DFT results

* chalcopyrite-type CuPN2, point defect Sc_Cu, 1/8 substitution: SevenNet-l3i5+D3(BJ) (machine-learned potential) substitution energy -2.89 eV
* InGa3Al2N6 [P31m, trigonal], point defect C_N (next to 1 Al and 3 Ga), 1/18 substitution: MACE-MPA-0 (machine-learned potential) substitution energy 2.86 eV
* La3Ru2Sn7 [P2/m, monoclinic], point defect Sb_Sn (site 3 of 4), 1/14 substitution: HSE substitution energy -0.32 eV
* Sr3Sc2Cu2O5Se2 [I4/mmm], Sb substituting for Se, 1 in 4: PET-MAD-S 1.6 (machine-learned potential) substitution energy 2.00 eV